First-principles data

Within GGA-PBEsol, a (001) film of InI (thickness t ≈ 12 Å) is found to have an electron affinity of 3.7 eV. Within GGA-PBE, CoNiAl2 [I4/mmm] is found to have a magnetic moment of 0.2 μB/atom. Within GGA-PBEsol, neutral N in an interstitial position in Nb [No. 139] (biaxial ε_∥ = +1.5% on (001), 32 atoms/cell) is found to have a maximum host-atom displacement Δr_max of 0.380 Å. The (100) surface plane of MgAg3 [No. 139] (slab thickness = 4.1 Å) was studied in PET-OMAD-S (machine-learned potential), where its γ_surf equals 1.1 J m-2. Ge3Si [No. 12] was studied in SevenNet-l3i5 (machine-learned potential), where its V/N equals 23 Å3/atom. A sheet of Cd2PCl [P3m1] (2 layers) was studied in PBEsol+D3, where its cleaving energy equals 0.5 J m-2. WMo3Te8 [No. 44] was studied in optB88-vdW, where its calculated widest gap in the density of states around E_F equals 0.746 eV and its calculated E_LUMO − E_HOMO equals 0.746 eV. Within LDA, the (010) surface plane of CoNiGeSi [No. 26] (slab thickness = 11.5 Å) is found to have a DOS within ~0.2 eV of E_F of 0.354 states/eV per atom. The (11-20) surface plane of rhombohedral GeTe (slab thickness = 6.2 Å) was studied in GGA-PBEsol, where its ionization energy equals 4.8 eV. The (001) surface plane of η-AuSn4 [No. 68] (slab thickness = 6.5 Å) was studied in MACE-MPA-0 (machine-learned potential), where its γ_surf equals 0.4 J m-2. Si6GeCSn4 [C2] was studied in GGA-PBEsol, where its E_form equals 0.3 eV atom⁻¹. Within GGA-PBEsol, the (110) surface of chalcopyrite ZnGeAs2 [I-42d] (10.2 Å film) is found to have an electron affinity of 4.6 eV. In experiments on ZnGeAs2 (chalcopyrite, I-42d), the electron affinity is 4.2 eV.